Simulation summary

According to r2SCAN+rVV10, Sr2MgBi2 (Cmc21) has an E_f of -0.97 eV per atom.

At the r2SCAN+rVV10 level, La6Ge2NS (P21/c) shows a nearest-neighbour bond length d(La–N) of 2.56 Å, a nearest-neighbour bond length d(La–S) of 2.91 Å and a nearest-neighbour bond length d(La–Ge) of 3.10 Å.

At the r2SCAN+rVV10 level, BiAgTe2 (R-3m) shows a Re εr at 633 nm wavelength of 12 and an optical dielectric constant (imaginary part, 633 nm) of 92.

At the r2SCAN shifted to the HSE06 gap level, LiEu4C3N6I3 (P6_3/mmc) shows a refractive index at 589 nm (E ⊥ c) of 2.26 and a refractive index for 589 nm light polarised parallel to the c-axis of 2.14.